Ce3La2CaBa2O12 (space group Amm2) was studied in hybrid DFT (HSE06), where its HSE06 maximum zone-center phonon frequency without the non-analytical term correction equals 594 cm-1, its integrated molar absorption coefficient of the strongest IR line at the HSE06 level equals 4411 km/mol per formula unit, its volume-normalised total infrared band strength at the HSE06 level equals 56.23 km/mol per Å³, its HSE06 IR intensity ratio I_max/ΣI equals 24 % and its position of the strongest IR peak (HSE06) equals 227 cm-1.